{"compound": "thermal ALD of Ru on Ru(0001) from RuOF4, then HCHO", "system": "doses: 10 Pa for 2 s then 100 Pa for 10 s, with 5 s purges", "method": "a mean-field microkinetic model on optB88-vdW//rev-vdW-DF2 (worse than guessing on published processes)", "remark": "this model missed its lab check; depends on steps whose barriers are unknown; self-limited growth", "net areal density of Ru atoms added per cycle at 400 °C [atoms/nm²]": 0.93}
{"compound": "thermal ALD of RuSi on Ru/Si-terminated CsCl-type RuSi(110) from Ru(acac)3, then SiH2Cl2", "system": "doses: 10 Pa for 2 s then 100 Pa for 10 s, with 5 s purges, acac: acetylacetonate", "method": "a mean-field microkinetic model on rev-vdW-DF2 (worse than guessing on published processes)", "remark": "this model missed its lab check; the model has no sink for the precursor's carbon, so any that stays limits growth; some by-products' volatility is assumed; saturation is unsure, as dense layers rebuild the surface; no growth of RuSi, with solid SiO2 favoured; that may be false, as this functional puts deposition too far uphill; not yet steady", "net areal density of Ru atoms added per cycle at 100 °C [atoms/nm²]": 0.00, "net areal density of Si atoms added per cycle at 100 °C [atoms/nm²]": 0.00, "net areal density of Ru atoms added per cycle at 400 °C [atoms/nm²]": 0.025, "net areal density of Si atoms added per cycle at 400 °C [atoms/nm²]": 0.037}